Computed values

Lu6MoSb2 (P-62m, hexagonal) by r²SCAN -> net moment 0.0 μB per atom
Cl3SrTl (Pnma, orthorhombic) by r2SCAN+rVV10 -> net moment 0.0 μB per atom
Ba2O6ThZr (C2/m, monoclinic) by r²SCAN -> net moment 0.0 μB per atom
ordered Sr0.2Ca0.8O (C2/m, monoclinic) by r2SCANh -> net moment 0.0 μB per atom
Ag2GeHgS4 (Pc, monoclinic) by HSE -> net moment 0.0 μB per atom
AgBi3O6 (P2/m, monoclinic) by r2SCANh -> net moment 0.0 μB per atom
trithorium tetranitride (Th3N4) (R-3m, rhombohedral) by r2SCAN+rVV10 -> net moment 0.0 μB per atom
antiperovskite Ba3SnO (Pm-3m) by r²SCAN -> net moment 0.0 μB per atom